First-principles data

Task: estimate the r2SCAN+rVV10 result for Nb5Pb2Te2 (space group I4/mmm).
Answer: formation energy -0.2 eV per atom

Task: estimate the r2SCAN result for CaNiPt4 (space group Cmmm).
Answer: formation energy -0.5 eV per atom

Q: What does HSE06+D3 give for ordered Cd0.5Zn0.5Te (space group R3m)?
A: The formation energy is -0.5 eV per atom.

Q: What does r2SCAN give for Ir4Si5 (space group P2_1/m)?
A: The formation energy is -0.7 eV per atom.

Task: estimate the r2SCANh result for Sr3Ge2Sb4 (space group Pc).
Answer: formation energy -0.8 eV per atom

Q: What does r2SCAN give for MoOsB2 (space group Pmc2_1)?
A: The formation energy is -0.2 eV per atom.

Q: What does r2SCAN give for TaC (space group P6_3/mmc)?
A: The formation energy is -0.7 eV per atom.
Experiment gives TaC (Fm-3m) a formation enthalpy of -142.7 kJ/mol (298.15 K).

Q: What does r2SCAN+rVV10 give for Ba3ScRuAsO4 (space group P4/nmm)?
A: The formation energy is -2.5 eV per atom.

Q: What does r2SCAN+U give for Ti6CCl14 (space group Cmce)?
A: The formation energy is -1.7 eV per atom.

Q: What does HSE06 give for Ba8Hf3Nb4O24 (space group Pm-3m)?
A: The formation energy is -3.1 eV per atom.

Task: estimate the r2SCAN+rVV10 result for Ag3Hg2Al3Te8 (space group P-4).
Answer: formation energy -0.3 eV per atom

Task: estimate the r2SCAN result for Ir11AgSn10Te2 (space group P-3m1).
Answer: formation energy -0.2 eV per atom